Compound, Symmetry, Case, Theory, Remark, E_form [eV]
HfTiGe, P31m, "point defect V_Ge[0] (next to 3 Hf and 6 Ti), 27-atom host supercell, chemical potentials taken from the elemental phases", r2SCAN meta-GGA, -, 3.67
Hf2Zr2S5Se3, Pm, "point defect V_Se[0] (site 3 of 3), 24-atom host supercell, chemical potentials taken from the elemental phases", rev-vdW-DF2, doubtful: it includes the strain energy of another functional's geometry, 3.42
CaZnGe, P31m, "point defect V_Zn[0], 27-atom host supercell, chemical potentials taken from the elemental phases", r2SCAN meta-GGA, -, 1.18
BaAlGeF, P4/nmm, "neutral F vacancy, 32-atom cell, from the pure elements", PBEsol+D3(BJ), doubtful: it includes the strain energy of another functional's geometry, 5.49
W4Mo3, C2/m, "point defect V_W[0] (site 1 of 2), 28-atom host supercell, Mo-rich regime", GGA-PBEsol, -, 3.46
MgSc2Al9, P4/mmm, "neutral Sc-on-Mg antisite, 48-atom cell, from the pure elements", GGA-PBEsol, -, -2.00
Ta3W2Mo, Pm, "point defect V_Ta[0] (next to 5 Ta and 3 W), 36-atom host supercell, chemical potentials taken from the elemental phases", MACE-MPA-0 (machine-learned potential), -, 3.44
Hf2Ta3Mo3C8, P1, "point defect Ta_Hf[0] (site 1 of 2), 32-atom host supercell, chemical potentials taken from the elemental phases", r2SCAN+SOC, doubtful: it includes the strain energy of another functional's geometry, 0.76
Ga2B5P6Sb, R3m, "neutral Sb-on-Ga antisite (3-fold site), 42-atom cell, from the pure elements", HSE06 hybrid DFT, doubtful: it includes the strain energy of another functional's geometry, 3.29
Hf3B2Bi, P63/mmc, "point defect N_i[0], 36-atom host supercell, chemical potentials taken from the elemental phases", WC, doubtful: it includes the strain energy of another functional's geometry, -1.53
In7P5As2, P1, "point defect V_P[0] (site 1 of 5), 28-atom host supercell, chemical potentials taken from the elemental phases", DFT-LDA, doubtful: it includes the strain energy of another functional's geometry, 2.68
SnPt4Se10, P-3m1, "point defect Pt_i[0], 45-atom host supercell, chemical potentials taken from the elemental phases", r2SCAN+D3(BJ), -, 1.37
CrSnO2, R-3m, "neutral Cr vacancy, 28-atom cell, from the pure elements", r2SCAN meta-GGA, -, 5.14
Hf2STe3, C2/m, "neutral Hf-on-Te antisite (site 2 of 3), 36-atom cell, from the pure elements", r2SCAN+D3(BJ), -, 4.26
TaNb3W2C3, P3m1, "neutral Ta-on-W antisite (site 1 of 2), 36-atom cell, from the pure elements", HSE06 hybrid DFT, doubtful: it includes the strain energy of another functional's geometry, -1.11
V2WB6, P6/mmm, "point defect W_V[0], 27-atom host supercell, chemical potentials taken from the elemental phases", GGA-PBEsol, -, 2.07